DFT results

Calculations on CuCd2AlTe4 (Pmn2_1) with r²SCAN+rVV10 yield a density of 5.59 g/cm³, an energy above competing phases of 12 meV/atom and a cohesive energy of 3.00 eV/atom.